DFT results

RPBE on r²SCAN geometries run on scandium trialuminide (Al3Sc) in Pm-3m, no. 221, Ta dissolved, Δμi ≤ 0 and vacancy E_f ≥ 0 as the only bounds on the rich limits, no limits from other compounds (remark: the same calculation in r2SCAN missed its lab check; this route is in doubt) finished: activation energy for Al-vacancy-mediated diffusion at equilibrium under Al-rich conditions, referenced to the most stable site = 4.55 eV, equilibrium activation energy for diffusion by the Al vacancy mechanism, relative to its most stable site (Sc-rich limit) = 2.13 eV
RPBE on r²SCAN geometries run on copper dialuminide (CuAl2) in I4/mcm, no. 140, Ti dissolved, Δμi ≤ 0 and vacancy E_f ≥ 0 as the only bounds on the rich limits, no limits from other compounds (remark: the same calculation in r2SCAN missed its lab check) finished: equilibrium activation energy for diffusion by the Al vacancy mechanism, relative to its most stable site (Cu-rich limit) = 1.67 eV, activation energy for Al-vacancy-mediated diffusion at equilibrium under Al-rich conditions, referenced to the most stable site = 1.90 eV